DFT results

tetragonal BaAuIn3 intermetallic (#107) by PET-MAD-S 1.6 (machine-learned potential) → lowest q = 0 optical phonon frequency ν_opt (minus sign if imaginary) 48.46 1/cm